Computed values

Crystal  Space group  Functional  Result
Zn<sub>4</sub>Au<sub>3</sub>Rh<sub>3</sub>  Pmma, #51  r2SCAN  atomic volume 14.7 A^3/atom
TiPd2Zn  Fm-3m  r2SCAN  average formation energy E<sub>f</sub> for a vacancy set 1.17 eV